Within LDA, Ta2SbVO10 (Pm) is found to have a m_e* of 0.84 m0.

KAgH2O2 (Pm) was studied in PBE+D3(BJ) (remark: doubtful: it relaxed to a cell whose proportions differ from the given one's by over 8%), where its m_e* equals 0.46 m0.

LaYLu2O6 (Pm) (uniaxial ε_[100] = +2%, ε_⊥ = 0) was studied in revTPSS, where its m_e* equals 0.52 m0.

Sc3B4N7 (Cm) (at 2 GPa) was studied in LAK, where its m_e* equals 0.62 m0.

RuFeS4 (P2/m) was studied in PBE, where its m_e* equals 0.62 m0.

Within PBEsol, ordered LiTa0.5Nb0.5O3 (R-3) is found to have a m_e* of 0.61 m0.

Within PBE, ordered K0.5Na0.5H2N (Pm) is found to have a m_e* of 0.45 m0.

Within mBJ, bridgmanite (MgSiO3) (-0.75% [100] uniaxial strain) is found to have a m_e* of 0.51 m0.

ScInAlN3 (P3m1) (-0.75% uniaxial strain along [11-20]) was studied in PBEsol (remark: doubtful), where its m_e* equals 0.59 m0.

Within PBEsol, Ba3ZrHf2O9 (P4/mmm) is found to have a m_e* of 0.49 m0.

Within mBJ, Mg2ZnO3 (P-6m2) (under biaxial strain of -1% in the (0001) plane) is found to have a m_e* of 0.44 m0.

In the lab, unstrained TiO2 (anatase, I41/amd) shows an electron mass of 1 m_e (smallest effective mass, slightly oxygen-deficient). TiO2-II (Pbcn) (-3% biaxial strain in the (010) plane) was studied in PBE (remark: doubtful), where its m_e* equals 2.14 m0.

ordered Mg0.5Zn0.5SnO3 (R3) (under biaxial strain of +1.5% in the (0001) plane) was studied in r2SCAN+D3(BJ), where its m_e* equals 0.26 m0.

reidite (ZrSiO4) (I41/a) (-2% biaxial strain in the (100) plane) was studied in PBEsol (remark: doubtful), where its m_e* equals 3.50 m0.

Within PBE, K2HF (P4/mmm) (under biaxial strain of +3% in the (110) plane) is found to have a m_e* of 0.75 m0.

hexagonal BN (-0.8% [1-100] uniaxial strain) was studied in non-SCC DFTB+LJ (tight binding), where its m_e* equals 0.57 m0.

Within PBE, Sr3Pb3Nb4S16 (C2/m) is found to have a m_e* of 0.92 m0.

Within r²SCAN, VBr2 (P-3m1) (remark: not the ground state) is found to have a m_e* of 1.17 m0.

paraelectric LiNbO3 (at p = 16 GPa) was studied in PBE, where its m_e* equals 0.61 m0.

InGaScAlO6 (R3) (-0.5% [0001] uniaxial strain) was studied in LDA, where its m_e* equals 0.36 m0.

Within PBE, ordered ScGa0.5Al0.5O3 (P-6m2) (at p = 8 GPa) is found to have a m_e* of 0.60 m0.

Within PBEsol, GaBN2 (R3m) (at p = 10 GPa) is found to have a m_e* of 0.43 m0.

Na2NiTiO4 (P2/m) (under biaxial strain of +0.75% in the (100) plane) was studied in PBE (remark: doubtful), where its m_e* equals 1.85 m0.

Within PBEsol, a freestanding sheet of GaSe is found to have a m_e* of 0.25 m0.

BaSr2Cl6 (P-6) (-4.5% biaxial strain in the (0001) plane, other dimensions held) was studied in PBEsol, where its m_e* equals 0.55 m0.

ordered GeS0.5Te0.5 (Cm) was studied in WC, where its m_e* equals 0.16 m0.

Cu2InGaO4 (P-3m1) was studied in r²SCAN, where its m_e* equals 0.48 m0.

Within PBE, rock-salt CaSe (Fm-3m) (-0.75% uniaxial strain along [110]) (remark: doubtful) is found to have a m_e* of 0.40 m0.

SnZnSi2O6 (C2/c) (+2.25% (100) biaxial strain, out-of-plane dimension fixed) was studied in rSCAN, where its m_e* equals 1.13 m0.

Cd8SSeTe6 (Pmm2) was studied in PBE+D4, where its m_e* equals 0.05 m0.

PbZrO2Se (P4/mmm) was studied in PBEsol, where its m_e* equals 0.13 m0.

Experimentally, BaTiO3 (P4mm) has an electron mass of 6.5 m_e (n-type). orthorhombic perovskite BaTiO3 (under biaxial strain of -1.2% in the (001) plane) was studied in LDA, where its m_e* equals 0.65 m0.